DFT results

compound & case & functional & remark & core-level Ru 3d5/2 binding energy (from the Fermi level, calibrated to one measured line) [eV] \\
\hline
bare Ta(110) & Ru atom (in C5H5Ru; bonded to 5 C, and to 4 Ta of the surface) of the adsorbed product of the step RuCp2 → Ru(C5H5)* + C5H5*, coverage 0.81 per nm² & RPBE ΔSCF on r2SCAN+rVV10 geometries & its lab check passed, but had no case like this; its calibration, in a metal, may not carry over; the product may have lower forms; less sure for a transition metal in a compound & 279.50 \\